DFT results

- intermetallic MgZn (Pmma), (111)-oriented surface: RPBE (remark: on (111), next to Mg and Zn) RPBE activation energy for N₂ dissociation from the gas phase 2.16 eV, RPBE dissociative adsorption energy of N₂ (adjacent fragments) -0.11 eV, RPBE energy of the N₂ dissociation transition state relative to the gas-phase molecule and clean surface 2.16 eV